First-principles data

r2SCAN+rVV10//rev-vdW-DF2 run on the reaction CC(C)CHCHCC* → CCHCHC(C)C* + C* on Ru(10-15) (remark: the same calculation in rev-vdW-DF2 missed its lab check) finished: transition-state energy relative to the adsorbed reactant = 1.85 eV